{"formula": "Ta2WSi2C5", "sg": "P3m1", "xc": "r²SCAN", "remark": "doubtful: it includes the strain energy of another functional's geometry", "formation energy [eV/atom]": 0.05}
{"formula": "chalcopyrite silver aluminium selenide", "sg": "I-42d", "case": "under uniaxial strain of -0.5% in the [001] direction", "xc": "WC", "energy relative to the unstrained cell [meV/atom]": 0.056, "uniaxial stress, positive in tension [GPa]": -0.146}